Computed values

SiC [F-43m, #216], Be substituting for Si at the Si-core Lomer edge dislocation, Burgers vector 1/2⟨110⟩, line along ⟨110⟩, glide plane (001), core structure: 5/7 ring, one defect per 12.3 Å of line
functional: r2SCAN
remark: the crystal between the cell's cores is strongly sheared
Be nearest-neighbour distance at the dislocation core (q = 0): 1.70 Å
Löwdin charge on Be at the dislocation core in charge state 0: 1.48 e
lowest-energy site to core center distance (q = 0): 2.8 Å
excess Voronoi volume, in the undecorated dislocation core, of the lowest-energy site for defect charge 0: 13.5 %

InP [F-43m, #216], Be_In at the perfect screw dislocation, Burgers vector 1/2⟨110⟩, line along ⟨110⟩, core structure: glide set, reconstructed with a double period, one defect per 16.7 Å of line
functional: r2SCAN
nearest-neighbor distance of Be in bulk, q = -1: 2.26 Å
Lowdin charge of Be, bulk defect in charge state -1: 1.37 e